DFT results

When the recoil ejection of HfF5 from the surface of a-HfO₂, initially bare, with O swapped for 2 F at 5.0 nm⁻² (outward kick normal to the surface on all of HfF₅ including shared ligands, 1 Hf-F and 4 F-Hf bonds to the surface, Hf 1.87 Å below the highest atom, A = 1.19 nm², T = 0 K) is calculated with r2SCAN meta-GGA (remark: a learned potential made the glass), the mean Bader charge ⟨q_Hf⟩ of its bonding partners before the recoil is 2.69 e.